With DFT (PBEsol), we obtain for MgTmSn [I4/mmm] a formation energy of -0.52 eV per atom. Calculations on the niobium vanadium carbide Nb2V2C3 [#12] with PET-MAD-S 1.6 (machine-learned potential) yield a formation energy of -0.69 eV per atom. With DFT (PBEsol), we obtain for the scandium vanadium oxide Sc2V3O8 [#12] a formation energy of -2.89 eV per atom. Calculations on CsRbMgFeH6 [#156] with PET-OMat-S (machine-learned potential) yield a formation energy of -0.25 eV per atom. Calculations on Sc6Ni3PtCu6 [P-6] with PET-OMat-S (machine-learned potential) yield a formation energy of -0.40 eV per atom. With DFT-LDA, we obtain for a sheet of InNbO3 [R-3] (1 layer) (remark: doubtful: it includes the strain energy of another functional's geometry) a formation energy of -2.37 eV per atom. Calculations on Ba2BiNbO6 [C2/m] with r2SCAN meta-GGA yield a formation energy of -2.70 eV per atom. Calculations on Ru2IrCo4 intermetallic [#160] with MACE-MPA-0 (machine-learned potential) yield a formation energy of 0.15 eV per atom. With HSE06 hybrid DFT, we obtain for W4Mo3 [R3m] (remark: doubtful: it includes the strain energy of another functional's geometry) a formation energy of 0.00 eV per atom. Calculations on a sheet of ZrNbSe4 [P2/m] (1 layer) with MACE-MPA-0 (machine-learned potential) (remark: doubtful: it includes the strain energy of another functional's geometry) yield a formation energy of -1.04 eV per atom. With r2SCAN meta-GGA, we obtain for the gold indium bismuth antimonide Au6In2Bi3Sb [#6] a formation energy of -0.11 eV per atom. With DFT (PBEsol), we obtain for TaRuCu4 [F-43m] a formation energy of -0.02 eV per atom. Calculations on Ge6TeSe2S3 [#1] with DFT (PBEsol) yield a formation energy of -0.23 eV per atom. Calculations on the lithium barium strontium oxide Li4BaSrO4 [#12] with DFT (PBEsol) yield a formation energy of -2.14 eV per atom. Calculations on VNi intermetallic [#123] with DFT (PBEsol) yield a formation energy of -0.21 eV per atom. With BEEF-vdW, we obtain for LuAu4 intermetallic [#87] (remark: doubtful: it includes the strain energy of another functional's geometry) a formation energy of -0.52 eV per atom. With HSE06 hybrid DFT, we obtain for Cu3Ag3O2 [P1] a formation energy of -0.07 eV per atom. Calculations on the yttrium iridium oxide YIr2O6 [#162] with MACE-MPA-0 (machine-learned potential) (remark: not the ground state) yield a formation energy of -1.64 eV per atom. With MS-B86bl, we obtain for the iridium platinum antimonide IrPt3Sb8 [#148] (remark: doubtful: it includes the strain energy of another functional's geometry) a formation energy of -0.49 eV per atom. Calculations on ZrCo2As2 [P4/nmm] with MS0 (remark: doubtful: it includes the strain energy of another functional's geometry) yield a formation energy of -0.65 eV per atom. With DFT (PBEsol), we obtain for SrMg2Au intermetallic [#63] a formation energy of -0.48 eV per atom. Calculations on Ga3PAs2 [#36] with BEEF-vdW (remark: doubtful: it includes the strain energy of another functional's geometry) yield a formation energy of -0.35 eV per atom. With WC, we obtain for the lutetium rhodium boride Lu2Rh5B4 [#69] (remark: doubtful: it includes the strain energy of another functional's geometry) a formation energy of -0.72 eV per atom. With BEEF-vdW, we obtain for TaMoRu5Co intermetallic [#107] (remark: doubtful: it includes the strain energy of another functional's geometry) a formation energy of -0.08 eV per atom.